Computed values

Formula, Case, Method, Remark, O K-edge absorption intensity at the top of peak 1 of 4 (as a cross section) [Mb], O K-edge XAS peak cross-section (peak 2 of 4) [Mb], O K-edge absorption cross section at the 3rd of 4 peaks [Mb], Absolute height of the 4th of 4 oxygen K-edge XAS peaks [Mb]
amorphous InGaZnO4, "O atom (neighbours Zn at 1.90 Å (which has 4 O), Zn at 1.93 Å (5 O), In at 2.05 Å (5 O)), defect-free, quenched sample 3, 1 eV broadening, energy scale calibrated to ZnO's measured peak", r2SCAN with a full core hole, not checked against measurements; a learned potential made the glass, 0.88, 0.81, 0.49, 0.48